Q: What does DFT-LDA give for KRb₅Ag₂Br₄ [C2/m]?
A: The calculated E_g^dir is 1.823 eV.

Task: estimate the r2SCAN meta-GGA result for HgCd₄S₂Te₃ [R3m].
Answer: atomic volume 31 A^3/atom

Q: What does DFT (PBEsol) give for Pb3SnS4 [C2/c] (-1% uniaxial strain along [001])?
A: The atomic volume is 25 A^3/atom.

Q: What does r2SCAN meta-GGA give for ScAsO₃ [R3m]?
A: The m_e* is 1.16 m₀.

Task: estimate the r2SCAN meta-GGA result for alpha-Sr2VO4 [I4/mmm] (-1.5% biaxial strain in the (100) plane).
Answer: mean density of states in a window of roughly ±0.2 eV centred on E_F 0.300 states/eV per atom, spin polarization near the Fermi level 96.37 %, highest spin magnetic moment among all atomic sites 0.988 μ_B, total energy per atom referenced to zero strain 5.658 meV atom⁻¹ and mean in-plane normal stress in the tension-positive convention -4.405 GPa

Task: estimate the AM05 result for Pb3Zn3Se4Te2 [P3m1].
Answer: E_f -0.3 eV atom⁻¹

Task: estimate the HSE06 hybrid DFT result for NbRuFeIn [F4̄3m].
Answer: K_0 219 GPa

Task: estimate the r2SCAN meta-GGA result for Cd₂Zn₄S₅Se [P3m1].
Answer: length of lattice vector a 3.934 Å, lattice parameter c 19.65 Å, mass density 4.576 g/cc and average nearest-neighbor distance 2.394 Å